Computed values

| Compound | Symmetry | Case | Theory | Remark | Result |
|---|---|---|---|---|---|
| ScInN₂ | Pmn2₁ | - | DFT (PBEsol) | - | conduction-band effective mass 0.34 m0 |
| MgSnSbBi | R3m | - | DFT (PBEsol) | - | C13 23.01 GPa; C33 37.60 GPa; C44 8.13 GPa; polycrystalline Poisson's ratio ν (Hill average) 0.389; aggregate compressional wave velocity V_P 2.796 km/s; aggregate shear-wave velocity V_S 1.190 km/s |
| ScNb₂Al₄ | I4/mmm | - | SevenNet-0 (machine-learned potential) | - | C44 21.40 GPa; polycrystalline Poisson's ratio ν (Hill average) 0.390; aggregate compressional wave velocity V_P 5.764 km/s; aggregate shear-wave velocity V_S 2.452 km/s; elastic Debye temperature θ_D 314.4 K |
| Al₂In₂N₂PAs | P1 | - | r2SCAN+D3(BJ)-ATM+SOC | - | E_mix (ref. In₄N₂PAs and Al₄N₂PAs, both I-4) -15.62 meV/atom |
| ZrCd₂ | Fddd | - | HSE06 hybrid DFT | - | electronic DOS in a window of about ±0.2 eV centered on the Fermi energy 0.635 states/eV per atom |
| B₄P₃N | Imm2 | biaxial ε_∥ = +2%, (010) plane | GFN1-xTB (tight binding) | - | strain energy 21.48 meV/atom; average in-plane normal stress (+ tensile, − compressive) 11.64 GPa |
| Mn₃V₂O₈ | P-1 | - | vdW-DF-cx | doubtful | conduction-band effective mass 2.77 m0 |
| Ta₂SiGe₃ | C2 | - | LDA (VWN) | - | electronic DOS in a window of about ±0.2 eV centered on the Fermi energy 0.312 states/eV per atom |
| In₂SnTe₄S | P1 | - | DFT (PBEsol) | - | calculated band gap E_g 0.35 eV |
| TiCr₃N₄ | Pm-3m | - | DFT (PBEsol) | not the ground state | formation energy from the elements -0.85 eV per atom |
| CrRu | Pm-3m | - | r2SCAN meta-GGA | - | electronic DOS in a window of about ±0.4 eV centered on the Fermi energy 1.265 states/eV per atom; DOS spin polarization near E_F 85.24 %; ω_max(Γ) of the simulation cell 244.7 1/cm; highest spin moment of any atom 2.538 Bohr magnetons |
| Rb₄TeSe | P4/mmm | - | HSE06 hybrid DFT | - | lattice parameter a 5.867 Å; c-axis lattice parameter 8.341 Å; density ρ 3.171 g/cm3; mean NN distance 3.563 Å |
| ScIn3GaN5 | R3m | -0.75% biaxial strain in the (0001) plane | HSE06 hybrid DFT | - | calculated band gap E_g 1.46 eV |
| Ta₂V₃N₅ | P-6m2 | - | DFT (PBEsol) | - | bulk modulus B 351 GPa |
| NaRbTe | F-43m | - | DFT (PBEsol) | - | volume 41.7 Å³/atom |
| Sn₂Pb₂S₃Se | Cm | - | HLE17 | doubtful | reciprocal of the direction-averaged inverse hole effective mass 0.148 m0 |
| Ni₂AuCu₃ | P4/mmm | - | OFR2 | - | formation energy from the elements 0.05 eV per atom |
| CdAgZn | P-6m2 | - | r2SCAN meta-GGA | - | lowest zone-center optical phonon frequency (negative if imaginary) 13.53 1/cm |
| Cd₄ZnS₄Se | R3m | - | r2SCAN+D3(BJ) | - | reciprocal of the direction-averaged inverse hole effective mass 0.353 m0 |
| Zr₅ScC₃ | Cm | - | DFT (PBEsol) | - | aggregate compressional wave velocity V_P 6.086 km/s; aggregate shear-wave velocity V_S 3.521 km/s; elastic Debye temperature θ_D 454.0 K |
| InGa2AlSb4 | P3m1 | - | HSE06 hybrid DFT | - | density ρ 5.227 g/cm3; mean NN distance 2.685 Å; lattice parameter a 4.403 Å; c-axis lattice parameter 14.54 Å; average nearest-neighbor distance at the 4-coordinate Sb site 2.707 Å |
| LiNaAl2S4 | I-4 | - | WC | - | volume 21.3 Å³/atom |
| BaZrN₂ | P4/nmm | - | DFT (PBEsol) | without LO-TO splitting | highest-frequency Γ mode without LO–TO splitting 705 1/cm |
| Ta₃S₂ | I4/mmm | - | vdW-DF-cx | - | electronic DOS in a window of about ±0.2 eV centered on the Fermi energy 0.529 states/eV per atom |